According to rev-vdW-DF2, the decomposition of N2O* to NO* + N* over Ru(0001) in the presence of coadsorbed cyclopentadienyl (Cp) at 1.9 nm⁻² (A = 1.59 nm²) has a nitrogen–nitrogen distance in the transition structure (bond being broken) of 1.68 Å, a ν‡ (magnitude of the imaginary frequency, fixed slab) of 335 1/cm, a q_ads(TS), net Bader charge of -1.29 e and a ZPVE correction to the forward barrier height of -0.02 eV.